First-principles data

compound  system  theory  remark  result
amorphous Si3N4 with 4.3 NH2 and 4.3 NH per nm², carrying the product of Ru(dmbd)(CO)3 → Ru(dmbd)(CO)2* + CO  reaction Ru(dmbd)(CO)2* + H2 → Ru(dmbd)(CO)2(H2) (which leaves the surface), 1.16 nm² cell, gas at 10 Pa  transition-state theory on r2SCAN+rVV10  not checked against measurements; its edge-sharing tetrahedra may be unusually reactive; one patch of a glass that a learned potential made; the slab has a lower form  log10 of the rate coefficient for desorption of the gaseous product in s⁻¹ at 250 °C 12.4; log10 of the reactive sticking probability at 250 °C -10.1
N_O defect in a-In-Ga-Zn-O with a cation ratio of In:Ga:Zn = 1:1:4  charge -1, as a nitride ion, with N bonded to Zn at 1.83 Å, Zn at 1.88 Å, Zn at 1.88 Å, In at 2.15 Å  r²SCAN  a learned potential made the glass; in a larger cell the conduction band may take its electrons  harmonic frequency of the defect's highest localized mode with the host clamped 708 cm-1; Bader effective charge of that N -1.51 e
gaseous AsO2F  name: fluorodioxoarsenic  ωB97M-V without VV10//ωB97X-D3(BJ)  not checked against measurements  α_iso (static, electronic) 5.04 Å³
amorphous Al2O3 with 7.2 OH per 100 Å² of surface  reaction WOCl4 → WOCl3* + Cl* (with one of the surface's O pulled off it and onto the W in the product's settled form), 1.11 nm² cell  rev-vdW-DF2//r2SCAN+rVV10  not checked against measurements; one patch of a glass that a learned potential made; other bonds change too; the slab has a lower form  ΔE_rxn (separated reactants → adsorbed products, surface annealed) -1.89 eV